Simulation summary

When Mo(CO)6 on the bare Cu2O(111) surface (molecular adsorption, coverage 0.81 nm⁻²) is calculated with HSE06-D3//r2SCAN+rVV10 (remark: not checked against measurements; partly dissociated, with a bond stretched by over 18%; a bond of the surface opens), the adsorption energy (negative if bound) is -1.22 eV.